Calculated properties

formula, space group, system, theory, result
Ti2Nb3N5, C2/m, -, r2SCAN+SOC, "near-Fermi-level density of states (DOS, window half-width ≈ 0.2 eV) 0.419 states/eV per atom"
FePtPdNi, I-4m2, -, DFT-PBEsol, bulk modulus K 224 GPa
VGa2O4, Imma, "neutral Ga-site vacancy (v(Ga)) (4-fold site), 28-atom supercell, elemental reference states", DFT-r2SCAN, formation energy E_f 0.83 eV
MnSn2, I4/mcm, "substitutional Ta on the Mn site (TaMn), substitution level 1/8", SevenNet-l3i5 (machine-learned potential), substitution energy -0.02 eV
TaVGe, P-62m, -, DFT-PBEsol, S-wave velocity of the polycrystalline material 2.865 km/s; Debye temperature from elastic constants 386.3 K
CoAg2Al2, I4mm, -, r2SCAN+rVV10, calculated E_g 0.00 eV
LaY2Ni4Zn2, C2/m, "Ti substituting for Y, 1 in 8", DFT-r2SCAN, "near-Fermi-level density of states (DOS, window half-width ≈ 0.4 eV) 0.691 states/eV per atom"
AlB2-type HfB2, P6/mmm, "substitutional Nb on the Hf site (NbHf), substitution level 1/8", r2SCAN+SOC, substitution energy 0.92 eV
SrCa3Pd4Ag4, Pmm2, -, HSE12, "near-Fermi-level density of states (DOS, window half-width ≈ 0.4 eV) 0.260 states/eV per atom; mixing energy relative to CaPdAg and SrPdAg in the Imma structure 0.666 meV/atom"
delafossite YCuO2, R-3m, "Ta substituting for Y, 1 in 7", DFT-r2SCAN, substitution energy 5.17 eV
HfZrCuSi4, -, "(001) film, about 7 Å thick (on the ordered crystal's own axes)", DFT-HSE06, work function φ 4.30 eV
Ti3CoAl8, P2/m, -, DFT-PBEsol, "near-Fermi-level density of states (DOS, window half-width ≈ 0.4 eV) 0.489 states/eV per atom"
RuPdZnGa, F-43m, "(110)-oriented surface, slab thickness = 4.2 Å", r2SCAN+rVV10, work function φ 4.75 eV
Pd3CuSe6, R3, "substitutional Cl on the Se site (ClSe) (site 1 of 2), substitution level 1/24", TM, "near-Fermi-level density of states (DOS, window half-width ≈ 0.4 eV) 0.460 states/eV per atom"
Si4GeSn3, Cm, -, DFT-r2SCAN, volume 25.7 Å^3/atom
Zr3Ag5, -, "thin (110)-oriented layer, with a thickness of about 7 Å", DFT-HSE06, work function φ 4.08 eV